{"formula": "trigonal HfZr2S6", "sg": "P-3m1", "case": "neutral Zr-on-Hf antisite defect (Zr_Hf), 36-atom cell, from the pure elements", "xc": "PBEsol", "remark": "doubtful: it includes the strain energy of another functional's geometry", "energy of formation [eV]": 0.17}
{"formula": "rhombohedral Hf3Zr2N5", "sg": "R-3m", "case": "neutral Zr vacancy (V_Zr), 30-atom cell, from the pure elements", "xc": "PET-OMat-S (machine-learned potential)", "energy of formation [eV]": 2.47}
{"formula": "tetragonal Ge2SiN4", "sg": "I-42d", "case": "neutral Ge-on-Si antisite defect (Ge_Si), 28-atom cell, from the pure elements", "xc": "PBEsol+D3", "remark": "doubtful: it includes the strain energy of another functional's geometry", "energy of formation [eV]": 2.51}
{"formula": "rhombohedral Cd2Zn3S3Te2", "sg": "R3m", "case": "neutral S vacancy (V_S) (site 2 of 3), 30-atom cell, from the pure elements", "xc": "PBEsol", "energy of formation [eV]": 3.06}
{"formula": "hexagonal Zr5CuSn3", "sg": "P6_3/mcm", "case": "neutral native Cu interstitial (Cu_i), 36-atom cell, from the pure elements", "xc": "r2SCAN", "energy of formation [eV]": 2.11}
{"formula": "monoclinic CdZnW2O8", "sg": "P2", "case": "neutral O vacancy (V_O) (site 4 of 4), 24-atom cell, from the pure elements", "xc": "LDA", "remark": "doubtful: it includes the strain energy of another functional's geometry", "energy of formation [eV]": 5.03}
{"formula": "Zr2TaNb5N5", "sg": "Pmm2", "case": "neutral Zr vacancy (5-fold site), 26-atom cell, from the pure elements", "xc": "MACE-MPA-0 (machine-learned potential)", "energy of formation [eV]": 3.21}
{"formula": "cubic lanthanum hexaboride (LaB6)", "sg": "Pm-3m", "case": "neutral H interstitial defect (H_i), 28-atom cell, La-rich", "xc": "SevenNet-l3i5 (machine-learned potential)", "energy of formation [eV]": 1.96}
{"formula": "monoclinic Hg4ZnTe5", "sg": "Cm", "case": "neutral Hg vacancy (V_Hg) (site 4 of 4), 30-atom cell, from the pure elements", "xc": "PBE", "remark": "doubtful", "energy of formation [eV]": 1.41}
{"formula": "monoclinic Pb2Si3C5", "sg": "C2", "case": "neutral C vacancy (V_C) (site 2 of 3), 30-atom cell, from the pure elements", "xc": "SCAN", "remark": "doubtful: it includes the strain energy of another functional's geometry", "energy of formation [eV]": 1.21}
{"formula": "orthorhombic InAl6P5As2", "sg": "Imm2", "case": "neutral P-on-As antisite defect (P_As) (next to 2 Al and 2 In), 28-atom cell, from the pure elements", "xc": "PBE", "remark": "doubtful: it includes the strain energy of another functional's geometry", "energy of formation [eV]": -0.31}
{"formula": "RbNaH2O2", "sg": "Pm", "case": "neutral Na-on-Rb antisite, 48-atom cell, from the pure elements", "xc": "r2SCAN", "remark": "doubtful: it includes the strain energy of another functional's geometry", "energy of formation [eV]": 0.24}
{"formula": "rhombohedral TiW2B6", "sg": "R-3m", "case": "neutral W-on-Ti antisite defect (W_Ti), 36-atom cell, from the pure elements", "xc": "r2SCAN", "energy of formation [eV]": 3.68}
{"formula": "τ-Co23B6", "case": "neutral B vacancy (V_B), 29-atom cell, Co-rich", "xc": "PBE", "energy of formation [eV]": 1.01}
{"formula": "BiSb3Se6", "case": "neutral Bi-on-Sb antisite defect (Bi_Sb) (site 1 of 3) in a sheet, 20-atom cell, from the pure elements", "xc": "PBEsol", "energy of formation [eV]": -0.29}
{"formula": "tetragonal LaNi2Ge2", "sg": "I4/mmm", "case": "neutral Ni vacancy (V_Ni), 25-atom cell, from the pure elements", "xc": "SevenNet-l3i5 (machine-learned potential)", "energy of formation [eV]": 0.75}
{"formula": "SnGeSi10", "sg": "P1", "case": "neutral H interstitial, 24-atom cell, from the pure elements", "xc": "PET-OMat-S (machine-learned potential)", "energy of formation [eV]": 1.18}
{"formula": "WMo3Se2Te6", "case": "neutral W-on-Te antisite (site 3 of 6) in a sheet, 24-atom cell, from the pure elements", "xc": "PET-OMat-S (machine-learned potential)", "remark": "doubtful: it includes the strain energy of another functional's geometry", "energy of formation [eV]": 3.74}
{"formula": "orthorhombic SnSiO4", "sg": "C222_1", "case": "neutral O vacancy (V_O) (site 2 of 2), 24-atom cell, from the pure elements", "xc": "PBE", "energy of formation [eV]": 3.32}
{"formula": "monoclinic La2Y3LuO9", "sg": "Cm", "case": "neutral Y vacancy (V_Y) (site 2 of 3), 30-atom cell, from the pure elements", "xc": "PET-OMat-S (machine-learned potential)", "energy of formation [eV]": 12.20}
{"formula": "tetragonal VIr3", "sg": "I4/mmm", "case": "neutral Ir-on-vanadium antisite defect (Ir_V), 32-atom cell, Ir-rich", "xc": "SevenNet-0 (machine-learned potential)", "energy of formation [eV]": 0.28}
{"formula": "Hf4ZrC5", "sg": "C2/m", "case": "neutral C vacancy (next to 6 Hf), 30-atom cell, from the pure elements", "xc": "PBEsol", "energy of formation [eV]": 1.31}
{"formula": "GaAl3O6", "sg": "R3", "case": "neutral Ga vacancy, 40-atom cell, from the pure elements", "xc": "LAK", "remark": "doubtful: it includes the strain energy of another functional's geometry", "energy of formation [eV]": 9.37}
{"formula": "orthorhombic K2SbNbO6", "sg": "Pmm2", "case": "neutral O vacancy (V_O) (site 5 of 5), 40-atom cell, from the pure elements", "xc": "r2SCAN", "energy of formation [eV]": 3.66}
{"formula": "monoclinic AuGa8Sb", "sg": "C2", "case": "neutral Ga vacancy (V_Ga) (3-fold site), 30-atom cell, from the pure elements", "xc": "r2SCAN", "remark": "doubtful: it includes the strain energy of another functional's geometry", "energy of formation [eV]": 0.60}
{"formula": "trigonal TiZrS2Se2", "sg": "P-3m1", "case": "neutral O interstitial defect (O_i), 24-atom cell, from the pure elements", "xc": "MACE-MPA-0 (machine-learned potential)", "remark": "doubtful: it includes the strain energy of another functional's geometry", "energy of formation [eV]": 0.10}
{"formula": "WMoSe4", "sg": "P-3m1", "case": "neutral Se-on-Mo antisite, 36-atom cell, from the pure elements", "xc": "PET-OMat-S+D3(BJ) (machine-learned potential)", "energy of formation [eV]": 4.50}
{"formula": "Bi4Se3Te3", "sg": "Cm", "case": "neutral Te-on-Bi antisite (site 3 of 4), 30-atom cell, from the pure elements", "xc": "rVV10", "energy of formation [eV]": 1.20}
{"formula": "trigonal Pb2Bi2Te5", "sg": "P-3m1", "case": "neutral Te-on-Bi antisite defect (Te_Bi), 36-atom cell, from the pure elements", "xc": "rVV10", "energy of formation [eV]": 1.03}
{"formula": "rhombohedral Y2AlInN4", "sg": "R3m", "case": "neutral Al-on-In antisite defect (Al_In), 32-atom cell, from the pure elements", "xc": "PBEsol", "remark": "doubtful", "energy of formation [eV]": -2.07}
{"formula": "WSSe", "case": "neutral W vacancy in a sheet, 36-atom cell, from the pure elements", "xc": "r2SCAN", "remark": "doubtful: it includes the strain energy of another functional's geometry", "energy of formation [eV]": 6.13}
{"formula": "monoclinic MgZnO2", "sg": "C2", "case": "neutral O vacancy (V_O) (next to 2 Mg and 2 Zn), 36-atom cell, from the pure elements", "xc": "SevenNet-l3i5 (machine-learned potential)", "energy of formation [eV]": 5.04}